First-principles data

When Cl4PbSn (space group C2/m) is calculated with DFT-LDA (remark: doubtful), the hole mass (harmonic mean over directions) is 2.975 m_e.

We ran r2SCAN+rVV10 on PbSSeSn (space group Amm2) ([100] axis strained uniaxially by +1.6%) and found that its hole mass (harmonic mean over directions) is 0.169 m_e.

We ran rSCAN on ZrGe2Si3N8 (space group C2) (remark: doubtful) and found that its hole mass (harmonic mean over directions) is 2.005 m_e.

When GeHf2O8Sn (space group Immm) is calculated with DFT (r2SCAN), the hole mass (harmonic mean over directions) is 1.653 m_e.